r²SCAN gives the (11-20) face of CuSrAs in No. 194 (8.4 Å film) an electron affinity of 2.68 eV.
SCAN+rVV10 predicts that a two-dimensional (2D) nanosheet of TiHfS2Se2 in No. 12 (2 layers) has an electron affinity of 5.54 eV.
r²SCAN predicts that the (010) face of AgAuK2O4 in No. 38 (8.6 Å film) has an electron affinity of 3.33 eV.
HISS gives the (11-20) face of Al2Ga2NP3 in No. 160 (7.3 Å film) an electron affinity of 3.62 eV.
r2SCAN+rVV10 predicts that a two-dimensional (2D) nanosheet of MnCaCl4 in No. 10 (1 layer) has an electron affinity of 3.67 eV.
WC gives the (010) surface of KNaTl2O2 in Cm (3.5 Å film) an electron affinity of 0.91 eV.
HSE12s predicts that a two-dimensional (2D) nanosheet of Pt3SnS8 in No. 10 (3 layers) has an electron affinity of 4.59 eV.
vdW-DF3-opt2 gives the (110) surface of Bi2Ti2O7 in C2/m (5.6 Å film) an electron affinity of 4.58 eV.
GGA-PBEsol gives the (100) surface of Rb2TlBr3 in Immm (9.5 Å film) an electron affinity of 1.53 eV.
HSE gives the (10-10) face of CuRbCs4Sb2 in No. 166 (9.1 Å film) an electron affinity of 1.36 eV.
WC gives a (001) film of AgBS2 (about 9 Å thick (on the ordered crystal's own axes)) an electron affinity of 4.24 eV.
GGA-PBEsol gives the (010) face of gallium orthotantalate (GaTaO4) in No. 30 (11.6 Å film) an electron affinity of 4.68 eV.
r2SCAN+D3(BJ) predicts that a two-dimensional (2D) nanosheet of orthorhombic silicon diarsenide in No. 55 (3 layers) has an electron affinity of 3.92 eV.
HSE03 predicts that a two-dimensional (2D) nanosheet of Pb2GeBr6 in No. 162 (1 layer) has an electron affinity of 4.02 eV.
HSE predicts that the (110) face of K2RbH2F in No. 139 (11.2 Å film) has an electron affinity of 0.60 eV.
HSE predicts that the (101) surface of Cs2TeI4 in I4/mmm (6.4 Å film) has an electron affinity of 2.92 eV.
AM05 predicts that the (110) face of V2HfO6 in No. 12 (12.9 Å film) has an electron affinity of 4.19 eV.
r²SCAN predicts that the (010) face of AlCuSSe in No. 9 (7.6 Å film) has an electron affinity of 3.64 eV.
r2SCAN+D3(BJ)-ATM predicts that a two-dimensional (2D) nanosheet of zirconium(IV) sulfide (ZrS2) in No. 166 (1 layer) has an electron affinity of 5.24 eV.
GGA-PBEsol gives a slab model of the (001) surface of lutetium vanadate (LuVO4) (about 8 Å thick (on the ordered crystal's own axes), with S for the outermost O) an electron affinity of 5.62 eV.
HSE predicts that the (10-11) surface of CdPbO3 in R-3 (9.3 Å film) has an electron affinity of 5.86 eV.
SCAN+rVV10 predicts that a sheet of ScSb5Se6Te3 (remark: doubtful) has an electron affinity of 3.97 eV.
rev-vdW-DF2 gives a two-dimensional (2D) nanosheet of cadmium(II) chloride (CdCl2) in No. 166 (2 layers) an electron affinity of 4.51 eV.
DFT-LDA predicts that the (100) face of cesium aluminum chloride (CsAlCl4) in No. 62 (11.6 Å film) has an electron affinity of 2.29 eV.
r²SCAN gives the (11-20) face of IrCuK2H6 in No. 164 (11.3 Å film) an electron affinity of 1.76 eV.
HSE predicts that the (11-20) face of AlInAsSb in No. 156 (6.5 Å film) has an electron affinity of 4.25 eV.
vdW-DF2 predicts that the (11-20) surface of Ga5N2PAs2 in R3m (7.3 Å film) has an electron affinity of 4.64 eV.
HLE16 predicts that the (010) face of CsCl2 in No. 12 (4.7 Å film) has an electron affinity of 5.22 eV.
sX-LDA gives a slab model of the (010) surface of Ga2HgSe2 (about 9 Å thick ({11-20} on the underlying hexagonal axes), with Te for the outermost Se) an electron affinity of 4.24 eV.
PBEsol+D3(BJ) predicts that a two-dimensional (2D) nanosheet of TeAsI in No. 11 (4 layers) has an electron affinity of 4.46 eV.
GGA-PBEsol predicts that a slab model of the (0001) surface of germanium(IV) nitride (Ge3N4) (about 8 Å thick, with Sb for the outermost N) has an electron affinity of 4.44 eV.
r²SCAN gives the (100) face of perovskite calcium tin oxide (5.7 Å film) an electron affinity of 3.36 eV.